DFT results

Q: What does r2SCAN with spin–orbit coupling + Boltzmann transport with a constant mean free path give for NiHfP (Pnma, No. 62) (crystal structure from r2SCAN, cell edges b, a, c in order of increasing length) (remark: the same calculation in r2SCAN missed its lab check)?
A: The apparent charge-carrier density from the modulus of the mean Hall constant at 295 K is 3.41 ×10²² cm⁻³ and the Hall mobility per nm of mean free path at 295 K is 0.872 cm²/Vs.